HSE06 run on Cd3Zn3Se5Te (space group Cm), neutral Cd vacancy (V_{Cd}) (site 2 of 3), 36-atom supercell (remark: doubtful: the run may have ended in a false, metastable or unconverged electronic or spin state) finished: calculated widest gap near the Fermi level = 1.661 eV, calculated gap between filled and empty levels = 0.000 eV